Calculated properties

## SiOCH, modeled as methylated amorphous SiO2 with 2.8 Si-CH3 and 1.4 OH per nm², reaction O-H* + Ge2H6 → O-GeH3* + GeH4, 1.45 nm² supercell, gas pressure 10 Pa
transition-state theory on rev-vdW-DF2//r2SCAN+rVV10 results
remark: this method missed its lab check on sticking probabilities; one patch of a glass that a learned potential made; the slab may have a lower form; with estimated vibrations
log10 of the net turnover frequency in s⁻¹ at 150 °C, neglecting competing reactions: -18.3
log10 of the net turnover frequency in s⁻¹ at 250 °C, neglecting competing reactions: -14.7
log10 of the net turnover frequency in s⁻¹ at 350 °C, neglecting competing reactions: -12.2
log10 of the net turnover frequency in s⁻¹ at 450 °C, neglecting competing reactions: -10.4

## amorphous HfO2 with 6.7 OH per nm², reaction TiCl4 → TiCl3* + Cl*, 1.19 nm² cell, gas at 10 Pa
transition-state theory on rev-vdW-DF2//r2SCAN+rVV10 results
remark: this method missed its lab check on sticking probabilities; a lower path may exist; a proton moves first, over the path's highest saddle; includes a surface proton's move; one patch of a glass that a learned potential made; other bonds change too; the adsorbed molecule has a nearly broken bond; the product can fall back, so it assumes a further step that takes 1 s
log10 of the net turnover frequency in s⁻¹ at 150 °C, neglecting competing reactions: -5.0
log10 of the net turnover frequency in s⁻¹ at 250 °C, neglecting competing reactions: -4.1
log10 of the net turnover frequency in s⁻¹ at 350 °C, neglecting competing reactions: -4.4
log10 of the net turnover frequency in s⁻¹ at 450 °C, neglecting competing reactions: -5.7